Calculated properties

crystal  symmetry  functional  remark  E_mix (ref. SrRuP and CaRuP, both P4/nmm) [meV/atom]
Ca3 P4 Ru4 Sr1  I4mm  r2SCAN  doubtful: the cell and its end members may not have kept one structure  -2.730